{"compound": "GaAs (F-43m) with Ge on 1.56% of the As sites (3.4×10²⁰ cm⁻³)", "system": "periodic array of neutral dopants, at the undoped r2SCAN lattice, no spin-orbit coupling", "method": "TASK on r2SCAN geometries", "remark": "not checked against measurements", "Fermi level below the valence band edge (undoped host with as many holes in jellium) [eV]": 0.151}
{"compound": "4H-SiC (P63mc) with Ga on 2.08% of the Si sites (1.0×10²¹ cm⁻³)", "system": "periodic array of neutral dopants, site beside 4 C (hexagonal), at the undoped r2SCAN lattice, site symmetry 3m, no spin-orbit coupling", "method": "LAK on r2SCAN geometries", "remark": "not checked against measurements; another form is close in energy, and other methods may prefer it", "Fermi level below the valence band edge (undoped host with as many holes in jellium) [eV]": 0.165}
{"compound": "4H-SiC (P63mc) with Al on 6.25% of the Si sites (3.0×10²¹ cm⁻³)", "system": "periodic array of neutral dopants, site beside 4 C (hexagonal), at the undoped r2SCAN lattice, site symmetry 3m, no spin-orbit coupling", "method": "LAK on r2SCAN geometries", "remark": "not checked against measurements; another form is close in energy, and other methods may prefer it", "Fermi level below the valence band edge (undoped host with as many holes in jellium) [eV]": 0.336}
{"compound": "diamond-cubic Ge (Fd-3m) with 3.12% of its atoms replaced by Tl (1.4×10²¹ cm⁻³)", "system": "neutral dopants arranged periodically, fixed undoped r2SCAN cell, without spin-orbit interaction, Ec evaluated at L", "method": "LAK on r2SCAN geometries", "remark": "not checked against measurements", "Fermi level below the valence band edge [eV]": 0.447, "Fermi level below the conduction band edge [eV]": 1.000}
{"compound": "zinc-doped InAs (F-43m) with a dopant concentration of 5.6×10²⁰ atoms/cm³ (3.12% of the indium replaced)", "system": "neutral dopants in a periodic supercell, lattice constants fixed at the undoped r2SCAN+rVV10 values, without SOC", "method": "r2SCAN meta-GGA", "remark": "not checked against measurements", "Fermi level below the valence band edge (undoped host with as many holes in jellium) [eV]": 0.181}
{"compound": "bulk Ge (Fd-3m) containing B_Ge defects at a site fraction of 0.463% (2.0×10²⁰ cm⁻³)", "system": "neutral dopants arranged periodically, fixed undoped r2SCAN cell, without spin-orbit interaction, Ec evaluated at L", "method": "TASK on r2SCAN geometries", "remark": "not checked against measurements", "Fermi level below the valence band edge (undoped host with as many holes in jellium) [eV]": 0.169}
{"compound": "bulk Si (Fd-3m) containing B_Si defects at a site fraction of 0.781% (3.9×10²⁰ cm⁻³)", "system": "periodically repeated neutral dopants, lattice constants fixed at the undoped r2SCAN values, no SOC", "method": "TASK on r2SCAN geometries", "remark": "not checked against measurements", "Fermi level below the valence band edge (undoped host with as many holes in jellium) [eV]": 0.187}
{"compound": "7.6×10²⁰ cm⁻³ Al-doped SiC (polytype 3C, F-43m, Si-site dopant fraction 1.56%)", "system": "periodically repeated neutral dopants, lattice constants fixed at the undoped r2SCAN values, no SOC", "method": "LAK on r2SCAN geometries", "remark": "not checked against measurements", "Fermi level below the valence band edge (undoped host with as many holes in jellium) [eV]": 0.099}
{"compound": "magnesium-doped InAs (F-43m) with a dopant concentration of 6.6×10²⁰ atoms/cm³ (3.7% of the indium replaced)", "system": "neutral dopants in a periodic supercell, lattice constants fixed at the undoped r2SCAN+rVV10 values, without SOC", "method": "TASK on r2SCAN geometries", "remark": "not checked against measurements", "Fermi level below the valence band edge (undoped host with as many holes in jellium) [eV]": 0.209}
{"compound": "boron-doped SiGe (F-43m) with a dopant concentration of 8.7×10²⁰ atoms/cm³ (3.7% of the silicon replaced)", "system": "ordered alloy, periodically repeated neutral dopants, lattice constants fixed at the undoped r2SCAN values, no SOC", "method": "r2SCAN meta-GGA", "remark": "not checked against measurements", "Fermi level below the valence band edge [eV]": 0.327, "Fermi level below the conduction band edge [eV]": 1.085}
{"compound": "Si3Ge (P-4m2) with In on 0.694% of the Si sites (2.5×10²⁰ cm⁻³)", "system": "ordered alloy, periodic array of neutral dopants, site beside 2 Si and 2 Ge, at the undoped r2SCAN lattice, site symmetry mm2, no spin-orbit coupling", "method": "r2SCAN meta-GGA", "remark": "not checked against measurements; another form is close in energy, and other methods may prefer it", "Fermi level below the valence band edge (undoped host with as many holes in rigid bands) [eV]": 0.147, "density of states at the Fermi level (undoped host with as many holes in rigid bands) [per eV per cm³]": 2.9e+21}
{"compound": "3C-SiC crystal (F-43m) with 1.5×10²¹ gallium atoms per cubic centimeter incorporated on 3.12% of its silicon sites", "system": "periodically repeated neutral dopants, lattice constants fixed at the undoped r2SCAN values, no SOC", "method": "TASK on r2SCAN geometries", "remark": "not checked against measurements", "Fermi level below the valence band edge (undoped host with as many holes in jellium) [eV]": 0.165}
{"compound": "Si (Fd-3m) with In on 0.463% of the Si sites (2.3×10²⁰ cm⁻³)", "system": "periodic array of neutral dopants, at the undoped r2SCAN lattice, no spin-orbit coupling", "method": "TASK on r2SCAN geometries", "remark": "not checked against measurements", "Fermi level below the valence band edge (undoped host with as many holes in rigid bands) [eV]": 0.133, "density of states at the Fermi level (undoped host with as many holes in rigid bands) [per eV per cm³]": 2.7e+21}
{"compound": "In-doped Si₃Ge (P-4m2, 1.5×10²¹ cm⁻³, 12.5% of Ge sites substituted)", "system": "ordered alloy, periodically repeated neutral dopants, lattice constants fixed at the undoped r2SCAN values, no SOC", "method": "LAK on r2SCAN geometries", "remark": "not checked against measurements", "Fermi level below the valence band edge (undoped host with as many holes in jellium) [eV]": 0.420}
{"compound": "3C-SiC (F-43m) with Al on 3.12% of the Si sites (1.5×10²¹ cm⁻³)", "system": "periodic array of neutral dopants, at the undoped r2SCAN lattice, no spin-orbit coupling", "method": "LAK on r2SCAN geometries", "remark": "not checked against measurements", "Fermi level below the valence band edge [eV]": 0.140, "Fermi level below the conduction band edge [eV]": 2.252}
{"compound": "MoSe₂ (2H polytype, P63/mmc) containing 5.0×10²⁰ Nb atoms per cm³ on 3.12% of its Mo lattice sites", "system": "bulk layered host at its undoped r2SCAN+rVV10 lattice constants, regularly spaced neutral dopants, without spin-orbit effects", "method": "LAK on r2SCAN+rVV10 geometries", "remark": "not checked against measurements; the sampled k-points may miss some valleys", "Fermi level below the valence band edge (undoped host with as many holes in jellium) [eV]": 0.243}
{"compound": "aluminum-doped SiGe (F-43m) with a dopant concentration of 3.7×10²⁰ atoms/cm³ (1.56% of the silicon replaced)", "system": "ordered alloy, periodically repeated neutral dopants, lattice constants fixed at the undoped r2SCAN values, no SOC", "method": "TASK on r2SCAN geometries", "remark": "not checked against measurements", "Fermi level below the valence band edge (undoped host with as many holes in rigid bands) [eV]": 0.213, "density of states at the Fermi level (undoped host with as many holes in rigid bands) [per eV per cm³]": 2.7e+21}
{"compound": "silicon-doped InAs (F-43m) with a dopant concentration of 5.6×10²⁰ atoms/cm³ (3.12% of the arsenic replaced)", "system": "neutral dopants in a periodic supercell, lattice constants fixed at the undoped r2SCAN+rVV10 values, without SOC", "method": "TASK on r2SCAN geometries", "remark": "not checked against measurements", "Fermi level below the valence band edge [eV]": 0.178, "Fermi level below the conduction band edge [eV]": 0.838}
{"compound": "Ga-doped 4H-SiC (P6₃mc, 1.56% of Si sites substituted, 7.6×10²⁰ cm⁻³)", "system": "neutral dopant in a periodic supercell, hexagonal site with 4 C neighbors, undoped r2SCAN lattice parameters, 3m site symmetry, without SOC", "method": "LAK on r2SCAN geometries", "remark": "not checked against measurements; another form is close in energy, and other methods may prefer it", "Fermi level below the valence band edge (undoped host with as many holes in rigid bands) [eV]": 0.137, "density of states at the Fermi level (undoped host with as many holes in rigid bands) [per eV per cm³]": 8.4e+21}
{"compound": "aluminum-doped SiGe (F-43m) with a dopant concentration of 3.7×10²⁰ atoms/cm³ (1.56% of the germanium replaced)", "system": "ordered alloy, periodically repeated neutral dopants, lattice constants fixed at the undoped r2SCAN values, no SOC", "method": "TASK on r2SCAN geometries", "remark": "not checked against measurements", "Fermi level below the valence band edge (undoped host with as many holes in jellium) [eV]": 0.213}
{"compound": "crystalline GaAs (F-43m) containing 6.25 Si_As impurities per hundred As sites (1.4×10²¹ cm⁻³)", "system": "periodically repeated neutral dopants, lattice constants fixed at the undoped r2SCAN values, no SOC", "method": "HSE06 on r2SCAN geometries", "remark": "not checked against measurements", "Fermi level below the valence band edge (undoped host with as many holes in rigid bands) [eV]": 0.354, "density of states at the Fermi level (undoped host with as many holes in rigid bands) [per eV per cm³]": 6.2e+21}